{"compound": "TiRuCN", "space_group": "Pmm2", "method": "r²SCAN", "formation energy [eV per atom]": -0.3}
{"compound": "TaTl2NaO4", "space_group": "Cm, #8", "method": "N12", "formation energy [eV per atom]": -1.8}
{"compound": "ordered ZrSi0.75Ge1.25", "space_group": "Cm, #8", "method": "LDA", "remark": "doubtful: it includes the strain energy of another functional's geometry", "formation energy [eV per atom]": -0.7}
{"compound": "ordered In0.5Ga0.5S0.75Se0.25", "space_group": "R3m, #160", "method": "r2SCAN+D3(BJ)+SOC", "formation energy [eV per atom]": -0.7}
{"compound": "Hg3MgS2Se2", "space_group": "Cmm2", "method": "rSCAN", "remark": "doubtful: it includes the strain energy of another functional's geometry", "formation energy [eV per atom]": -0.5}
{"compound": "CuBrCl", "space_group": "P21/m", "method": "r2SCAN+D3(BJ)", "remark": "doubtful", "formation energy [eV per atom]": -0.7}
{"compound": "PdTiSi", "space_group": "P63mc, #186", "method": "PET-OMat-S (machine-learned potential)", "formation energy [eV per atom]": -0.7}
{"compound": "PdCuAsO", "space_group": "P4/nmm", "method": "MS-PBEl", "formation energy [eV per atom]": -0.3}
{"compound": "Ga3AlPAs3", "space_group": "R3m", "method": "PET-OMAD-S (machine-learned potential)", "formation energy [eV per atom]": -0.4}
{"compound": "Pd3Pt", "space_group": "P-6m2, #187", "method": "SCAN", "formation energy [eV per atom]": 0.0}
{"compound": "RhMo", "space_group": "P21/m, #11", "method": "SCAN+rVV10", "remark": "doubtful: it includes the strain energy of another functional's geometry", "formation energy [eV per atom]": -0.2}
{"compound": "Zn3Zr4Nb", "space_group": "P4/mmm, #123", "method": "r2SCAN-L", "formation energy [eV per atom]": -0.2}